r²SCAN+rVV10 run on clean (111)A surface of InP with 2×2 reconstruction, reaction H2O(g) → OH* + H* (dissociative adsorption; OH goes to the In atom and H to the P atom) at two bonded surface atoms (bare In and bare P), 1.80 nm² surface cell (remark: not checked against measurements) finished: E_ads of the unreacted molecule (negative = bound) = -0.56 eV, overall reaction energy, from the separated reactants to the product = -0.33 eV
RPBE//r²SCAN+rVV10 run on bixbyite-structure In₂O₃(111) surface hydroxylated with 3.4 bridge-bonded OH per nm², reaction O-H* + Si2Cl6 → O-Si(SiCl3)Cl2* + HCl (first ligand exchange; SiCl3 = trichlorosilyl), 1.78 nm² surface cell (remark: not checked against measurements; a more strongly bound state lies off this path) finished: E_ads of the unreacted molecule (negative = bound) = 0.20 eV
r²SCAN+rVV10 run on uncovered monoclinic HfO₂(-111), reaction Ti(OiPr)4 → Ti(OiPr)3* + OiPr* (dissociative adsorption), 1.31 nm² surface cell (remark: not checked against measurements) finished: E_ads of the unreacted molecule (negative = bound) = -4.03 eV, overall reaction energy, from the separated reactants to the product = -3.95 eV, E_rxn at the most stable site found (product vs. separated reactants) = -4.00 eV
r²SCAN+rVV10 run on LaF₃ surface with (0001) orientation, ligand transfer F* + Al(CH3)3 → CH3* + AlF(CH3)2, which hands CH3 to a top La atom (originally bonded to 9 F; already with 2 CH3 in place of as many F), 1.33 nm² surface cell (remark: not checked against measurements) finished: adsorption energy E_ads prior to reaction, with negative values for exothermic adsorption = -1.60 eV, reaction energy to the adsorbed products, referenced to the separated reactants, excluding desorption = -0.33 eV